DFT results

Within TASK, a C vacancy close to the SiO2/4H-SiC interface, SiO2 covering both polar faces of the 4H-SiC (3.8 Å into the 4H-SiC from interface 1, the Si face, (0001), of 4H-SiC against SiO2, at a site bonded to 4 Si) (remark: one site in one model; shallow levels aren't counted) is found to have a most stable defect charge state at the valence-band edge of 4H-SiC of 2 e and a stable charge state at the CBM of 4H-SiC of -2 e.